Computed values

- the reaction SiO* → O* + Si* on Si-terminated Mo3Si(110) precovered with 17.7 Si per nm², 1.35 nm² cell: harmonic transition-state theory on RPBE//rev-vdW-DF2 (remark: the surface itself rearranges; the barrier may be too high, as the path starts above the reactants' lowest state; the search may have missed a lower arrangement of the layer) log10 of the forward rate constant in s⁻¹ (200 °C) 1.7, log10 of the forward rate constant in s⁻¹ (300 °C) 3.7, log10 of the forward rate constant in s⁻¹ (400 °C) 5.0, log10 of the backward rate constant in s⁻¹ (300 °C, per site at unit coverages) 1.8
- reaction Ru(cymene)(tmm)* → Ru(cyclo[C(CH(CH3)2)CHCHC(CH2)CHCH])(tmm)* + H* on Ru(0001) precovered with 7.5 NH per nm², 1.59 nm² cell, cymene: p-cymene, tmm: trimethylenemethane: harmonic transition-state theory on r²SCAN+rVV10//rev-vdW-DF2 (remark: the same calculation in rev-vdW-DF2 missed its lab check on clean surfaces' barriers; the layer has a lower arrangement that the search missed; may be too fast, as any rise to the separated fragments isn't counted) log10 of the forward rate constant in s⁻¹ (200 °C) 9.4, log10 of the forward rate constant in s⁻¹ (300 °C) 9.9, log10 of the forward rate constant in s⁻¹ (400 °C) 10.3
- the reaction CH3OH* → CH3* + OH* on Ir(111) precovered with 1.9 acac per nm², 1.61 nm² cell, acac: acetylacetonate: harmonic transition-state theory on r²SCAN+rVV10//rev-vdW-DF2 (remark: the same calculation in rev-vdW-DF2 missed its lab check on clean surfaces' barriers; the barrier may be too high, as the path starts above the reactants' lowest state; only an estimate, as no saddle converged) log10 of the forward rate constant in s⁻¹ (200 °C) -9.0, log10 of the forward rate constant in s⁻¹ (300 °C) -5.1, log10 of the forward rate constant in s⁻¹ (400 °C) -2.3, log10 of the backward rate constant in s⁻¹ (300 °C, per site at unit coverages) -7.8, log10 of the reaction probability per collision from the gas (300 °C, if the layer doesn't block it) -13.9
- reaction Mo(CH2CHCH2)Cp(CO)2* → Mo(CH2CHCH2)Cp(CO)* + CO* on Mo(110) precovered with 9.1 CO per nm², simulation cell of 1.75 nm² in the surface plane: harmonic transition-state theory on optB88-vdW//rev-vdW-DF2 (remark: the same calculation in rev-vdW-DF2 missed its lab check on clean surfaces' barriers; may be too fast, as any rise to the separated fragments isn't counted) log10 of the forward rate constant in s⁻¹ (200 °C) -4.4, log10 of the forward rate constant in s⁻¹ (300 °C) -1.3, log10 of the forward rate constant in s⁻¹ (400 °C) 1.0
- reaction Ni(EtCp)2* → Ni(EtCp)* + (EtCp)* on Ni(111): harmonic transition-state theory on r²SCAN+rVV10//rev-vdW-DF2 (remark: the same calculation in rev-vdW-DF2 missed its lab check on barriers; only an estimate, as no saddle converged) log10 of the forward rate constant in s⁻¹ (200 °C) 7.8, log10 of the forward rate constant in s⁻¹ (300 °C) 8.5, log10 of the forward rate constant in s⁻¹ (400 °C) 9.0, log10 of the backward rate constant in s⁻¹ (300 °C, per site at unit coverages) -6.3, log10 of the reaction probability per collision from the gas (300 °C) 0.0
- reaction SiCl4* → SiCl3* + Cl* on Si-terminated PtSi(011) (axes b < a < c) precovered with 3.8 CH2CHCH2 per nm², simulation cell of 1.58 nm² in the surface plane: harmonic transition-state theory on optB88-vdW//rev-vdW-DF2 (remark: the same calculation in rev-vdW-DF2 missed its lab check on clean surfaces' barriers; the barrier may be too high, as the path starts above the reactants' lowest state; the barrier may be too low, as DFT didn't follow the whole path; may be too fast, as any rise to the separated fragments isn't counted) log10 of the forward rate constant in s⁻¹ (200 °C) 0.7, log10 of the forward rate constant in s⁻¹ (300 °C) 2.9, log10 of the forward rate constant in s⁻¹ (400 °C) 4.5, log10 of the reaction probability per collision from the gas (300 °C, if the layer doesn't block it) -7.4
- step H2* + Cl* → HCl* + H* on Co/Si-terminated CoSi(100) at a pre-existing Cl coverage of 8.5 per nm², simulation cell of 1.17 nm² in the surface plane: harmonic transition-state theory on r²SCAN+rVV10//rev-vdW-DF2 (remark: the same calculation in rev-vdW-DF2 missed its lab check on clean surfaces' barriers; the surface itself rearranges; the layer rearranges into a higher form than its reference, and a lower one may exist; the barrier may be too high, as the path starts above the reactants' lowest state; the slab's lower magnetic state isn't used) log10 of the forward rate constant in s⁻¹ (200 °C, per site at unit coverages) 4.9, log10 of the forward rate constant in s⁻¹ (300 °C, per site at unit coverages) 6.3, log10 of the forward rate constant in s⁻¹ (400 °C, per site at unit coverages) 7.3
- reaction Ni(dmap)2* → Ni(CH3N(CH3)CH2C(CH3)O)(dmap)* + H* on Ni/Si-terminated NiSi(010) (axes b < a < c), dmap: 1-dimethylamino-2-propoxide: harmonic transition-state theory on optB88-vdW//rev-vdW-DF2 (remark: the same calculation in rev-vdW-DF2 missed its lab check on barriers; a much lower path may exist) log10 of the forward rate constant in s⁻¹ (200 °C) -0.3, log10 of the forward rate constant in s⁻¹ (300 °C) 2.1, log10 of the forward rate constant in s⁻¹ (400 °C) 3.8, log10 of the backward rate constant in s⁻¹ (300 °C, per site at unit coverages) 0.6, log10 of the reaction probability per collision from the gas (300 °C) 0.0
- the reaction NH* → H* + N* on Al/Ni-terminated NiAl(110) precovered with 7.5 Al(CH3) per nm², 0.94 nm² cell: harmonic transition-state theory on RPBE//rev-vdW-DF2 (remark: an adsorbed state may be short-lived; the barrier may be too high, as the path starts above the reactants' lowest state; the surface itself rearranges; the layer rearranges into a higher form than its reference, and a lower one may exist) log10 of the forward rate constant in s⁻¹ (200 °C) -14.2, log10 of the forward rate constant in s⁻¹ (300 °C) -9.4, log10 of the forward rate constant in s⁻¹ (400 °C) -5.9
- surface reaction COOH_ads → CO_ads + OH_ads at the Al/Ru-terminated (110) surface of RuAl: harmonic transition-state theory on rev-vdW-DF2 (remark: this method missed its lab check on barriers; the saddle is mainly another motion than the bond's breaking) log10 of the forward rate constant in s⁻¹ (200 °C) 8.5, log10 of the forward rate constant in s⁻¹ (300 °C) 9.2, log10 of the forward rate constant in s⁻¹ (400 °C) 9.7, log10 of the backward rate constant in s⁻¹ (300 °C, per site at unit coverages) -3.5
- reaction Co(acac)2* → Co(acac)* + acac* on Si-terminated CoSi2(111) precovered with 6.1 Co per nm², 1.49 nm² cell, acac: acetylacetonate: harmonic transition-state theory on r²SCAN+rVV10//rev-vdW-DF2 (remark: the same calculation in rev-vdW-DF2 missed its lab check on clean surfaces' barriers; may include the slab's own magnetism; the barrier may be too high, as the path starts above the reactants' lowest state; may be too fast, as any rise to the separated fragments isn't counted; may be bound too weakly, as this method favours another spin) log10 of the forward rate constant in s⁻¹ (200 °C) 8.6, log10 of the forward rate constant in s⁻¹ (300 °C) 9.6, log10 of the forward rate constant in s⁻¹ (400 °C) 10.3
- CH2NH2* → CH2NH* + H* on the Al-terminated D0₂₃ ZrAl3(110) surface: harmonic transition-state theory on RPBE//rev-vdW-DF2 log10 of the forward rate constant in s⁻¹ (200 °C) -2.2, log10 of the forward rate constant in s⁻¹ (300 °C) 0.4, log10 of the forward rate constant in s⁻¹ (400 °C) 2.3, log10 of the backward rate constant in s⁻¹ (300 °C, per site at unit coverages) 3.5
- surface reaction of adsorbed Ti(CH3)Cl3 with adsorbed H, giving adsorbed TiCl3 and CH4, on Si-terminated C54-TiSi2(111) carrying 17.6 pre-adsorbed H per nm², simulation cell of 1.36 nm² in the surface plane: harmonic transition-state theory on r²SCAN+rVV10//rev-vdW-DF2 (remark: the same calculation in rev-vdW-DF2 missed its lab check on clean surfaces' barriers; the surface itself rearranges; the layer rearranges into a higher form than its reference, and a lower one may exist; it may split as it lands; the layer has a lower arrangement that the search missed; the barrier may be far too high, as the path may not begin at the reactant's lowest pose; the search may have missed a lower arrangement of the layer; may include a further rebuilding of the surface; may be too fast, as any rise to the separated fragments isn't counted) log10 of the forward rate constant in s⁻¹ (200 °C, per site at unit coverages) -0.8, log10 of the forward rate constant in s⁻¹ (300 °C, per site at unit coverages) 1.8, log10 of the forward rate constant in s⁻¹ (400 °C, per site at unit coverages) 3.7
- dissociation of adsorbed CH2C(CH)CH2 into CH2C(C)CH2* and H* on Al-terminated Ni2Al3(10-11): harmonic transition-state theory on rev-vdW-DF2 (remark: this method missed its lab check on barriers) log10 of the forward rate constant in s⁻¹ (200 °C) -3.1, log10 of the forward rate constant in s⁻¹ (300 °C) -0.2, log10 of the forward rate constant in s⁻¹ (400 °C) 1.9, log10 of the backward rate constant in s⁻¹ (300 °C, per site at unit coverages) 0.0
- CH2C(O)CHCCCH* → CH2C(O)CHCC* + CH* on Rh(100): harmonic transition-state theory on r²SCAN+rVV10//rev-vdW-DF2 (remark: the same calculation in rev-vdW-DF2 missed its lab check on barriers) log10 of the forward rate constant in s⁻¹ (200 °C) 5.1, log10 of the forward rate constant in s⁻¹ (300 °C) 6.4, log10 of the forward rate constant in s⁻¹ (400 °C) 7.3, log10 of the backward rate constant in s⁻¹ (300 °C, per site at unit coverages) -1.1
- reaction HfCp2Cl2* + H* → HfCpCl2* + CpH* on Si-terminated HfSi(210) (axes b < c < a): harmonic transition-state theory on rev-vdW-DF2 (remark: this method missed its lab check on barriers; the path may rise further; a lower path, on which other bonds change too, may exist; only an estimate, as no saddle converged) log10 of the forward rate constant in s⁻¹ (200 °C, per site at unit coverages) -1.8, log10 of the forward rate constant in s⁻¹ (300 °C, per site at unit coverages) 0.8, log10 of the forward rate constant in s⁻¹ (400 °C, per site at unit coverages) 2.6, log10 of the backward rate constant in s⁻¹ (300 °C, per site at unit coverages) -0.2
- SiH3Cl* → SiH3* + Cl* step on Si-terminated t-MoSi2(112) at a (CH3)3CN precoverage of 2.4 nm⁻², simulation cell of 1.65 nm² in the surface plane: harmonic transition-state theory on rev-vdW-DF2 (remark: this method missed its lab check on clean surfaces' barriers; the barrier may be too low, as DFT didn't follow the whole path) log10 of the forward rate constant in s⁻¹ (200 °C) -1.0, log10 of the forward rate constant in s⁻¹ (300 °C) 1.4, log10 of the forward rate constant in s⁻¹ (400 °C) 3.1, log10 of the backward rate constant in s⁻¹ (300 °C, per site at unit coverages) -4.0, log10 of the reaction probability per collision from the gas (300 °C, if the layer doesn't block it) -11.0
- surface reaction Hf(NH2)I4_ads → HfI4_ads + NH2_ads at the Hf/N-terminated (100) surface of HfN: harmonic transition-state theory on rev-vdW-DF2 (remark: this method missed its lab check on barriers) log10 of the forward rate constant in s⁻¹ (200 °C) 1.9, log10 of the forward rate constant in s⁻¹ (300 °C) 3.7, log10 of the forward rate constant in s⁻¹ (400 °C) 5.1, log10 of the backward rate constant in s⁻¹ (300 °C, per site at unit coverages) 3.4
- surface reaction NH2* + O* → NH* + OH* on the Si-terminated Mo5Si3(110) surface: harmonic transition-state theory on rev-vdW-DF2 (remark: this method missed its lab check on barriers) log10 of the forward rate constant in s⁻¹ (200 °C, per site at unit coverages) -5.7, log10 of the forward rate constant in s⁻¹ (300 °C, per site at unit coverages) -2.4, log10 of the forward rate constant in s⁻¹ (400 °C, per site at unit coverages) -0.1, log10 of the backward rate constant in s⁻¹ (300 °C, per site at unit coverages) 1.7
- bond scission SiHCl3* → SiHCl2* + Cl* on the δ-Ni2Si(100) slab (b < a < c) terminated in Ni and precovered with 22.9 Ni per nm², simulation cell of 1.05 nm² in the surface plane: harmonic transition-state theory on RPBE//rev-vdW-DF2 (remark: an adsorbed state may be short-lived; it may split as it lands; the saddle is mainly another motion than the bond's breaking) log10 of the forward rate constant in s⁻¹ (200 °C) 7.8, log10 of the forward rate constant in s⁻¹ (300 °C) 8.6, log10 of the forward rate constant in s⁻¹ (400 °C) 9.2
- Al(C2H5)3* ⟶ Al(C2H5)2* + C2H5* on Al/Ir-terminated IrAl(110) with a CH2CHCH2 areal density of 2.9 per nm², simulation cell of 1.02 nm² in the surface plane: harmonic transition-state theory on optB88-vdW//rev-vdW-DF2 (remark: the same calculation in rev-vdW-DF2 missed its lab check on clean surfaces' barriers; an adsorbed state may be short-lived; it may split as it lands; the barrier may be too high, as the path starts above the reactants' lowest state; the layer rearranges into a higher form than its reference, and a lower one may exist; no saddle was found on the path; may be too fast, as any rise to the separated fragments isn't counted) log10 of the forward rate constant in s⁻¹ (200 °C) -1.7, log10 of the forward rate constant in s⁻¹ (300 °C) 0.7, log10 of the forward rate constant in s⁻¹ (400 °C) 2.5
- reaction AlH(hfac)* → Al(hfac)* + H* on Al/Cu-terminated θ-CuAl2(101), hfac: hexafluoroacetylacetonate: harmonic transition-state theory on RPBE//rev-vdW-DF2 log10 of the forward rate constant in s⁻¹ (200 °C) 7.5, log10 of the forward rate constant in s⁻¹ (300 °C) 8.5, log10 of the forward rate constant in s⁻¹ (400 °C) 9.3, log10 of the backward rate constant in s⁻¹ (300 °C, per site at unit coverages) 7.9
- the reaction SiI2CH3* → SiICH3* + I* on Si-terminated ZrSi2(021) (axes c < a < b): harmonic transition-state theory on RPBE//rev-vdW-DF2 log10 of the forward rate constant in s⁻¹ (200 °C) 9.3, log10 of the forward rate constant in s⁻¹ (300 °C) 9.9, log10 of the forward rate constant in s⁻¹ (400 °C) 10.4, log10 of the backward rate constant in s⁻¹ (300 °C, per site at unit coverages) 2.0
- the reaction AlCpI2* → AlI2* + (Cp)* on Al/Cu-terminated η2-CuAl(001) (axes b < c < a): harmonic transition-state theory on r²SCAN+rVV10//rev-vdW-DF2 (remark: the same calculation in rev-vdW-DF2 missed its lab check on barriers; an adsorbate's ring lies on the surface, and has nearly left its metal) log10 of the forward rate constant in s⁻¹ (200 °C) 3.7, log10 of the forward rate constant in s⁻¹ (300 °C) 5.4, log10 of the forward rate constant in s⁻¹ (400 °C) 6.5